We ran PET-OMat-S (machine-learned potential) on B2 iron monoaluminide (-0.8% biaxial strain in the (001) plane) and found that its wavenumber of the lowest-lying optical phonon at the Brillouin zone centre (negative if imaginary) is 344.1 cm^-1.
When FePtPd₂ in Fm3̄m, No. 225 (at 6 GPa) is calculated with PBEsol, the net magnetization is 0.95 μB per atom.
When TaHf4C2N3 in R-3m (+2.4% biaxial strain in the (0001) plane, other dimensions held) is calculated with PBEsol, the average DOS within approximately ±0.2 eV of the Fermi level is 0.290 states/eV per atom and the mean biaxial stress (tension positive) is 14.57 GPa.
We ran r2SCAN on Ta₂NbN₃ in P3, No. 143 (-2.4% uniaxial strain along [11-20]) and found that its mean lateral strain ε_lat is 0.640 %.
We ran HSE06@PBE on K₂Be₂AsBi in P6̄m2, No. 187 and found that its computed direct band gap is 0.853 eV.
We ran PBE on MnFeCo2Pt2Ni2 in P4/mmm (-1.2% biaxial strain in the (001) plane) and found that its atomic volume is 12.5 Å^3/atom.
When NiAs-type beryllium sulfide is calculated with PBEsol, the wavenumber of the lowest-lying optical phonon at the Brillouin zone centre (negative if imaginary) is -171.0 cm^-1, the average ε_∞ is 9.307, the long-wavelength index of refraction (isotropic average) is 3.051 and the Δn (n_e − n_o) is 0.149.
When Li₃Zn₂Bi₂ in C2/m, No. 12 is calculated with PET-MAD-S 1.6 (machine-learned potential), the Voigt–Reuss–Hill shear modulus is 13.30 GPa and the VRH Young's modulus is 35.21 GPa.
When Pb2TiNbO6 in P4/mmm (at 5 GPa) is calculated with rev-vdW-DF2, the average DOS within approximately ±0.2 eV of the Fermi level is 0.231 states/eV per atom.
When MoRu in P4/mmm, No. 123 (on the lattice of MoCu) is calculated with PBEsol, the average nearest-neighbour interatomic distance is 2.562 Å and the mean bond length between the Ru site and its 12 nearest neighbours is 2.669 Å.
When GeTaP2Cl in Ima2 is calculated with PBEsol, the computed VBM–CBM gap is 0.00 eV.
When Cu3Au-type AuAg₃ is calculated with PBE, the average DOS within approximately ±0.2 eV of the Fermi level is 0.305 states/eV per atom.